Task: estimate the PBEsol ΔSCF on r2SCAN+rVV10 geometries result for a surface Hf atom (bonded to 3 O and 4 F, and to N of the adsorbate; 2.6 Å below the adsorbate-free surface's top heavy atom) beside intact adsorbed SiMe3(NHSiMe3) on F/a-HfO₂ at 6.7 F atoms nm⁻² (adsorbed at a surface density of 0.84 × 10¹⁴ per cm²) (remark: its lab check passed, but had no case like this; one small patch, and a learned potential made the glass; the surface is metastable, as it has a lower form; less sure for a transition metal in a compound).
Answer: core-level Hf 4f7/2 binding-energy shift (relative to the substrate's own line) 0.67 eV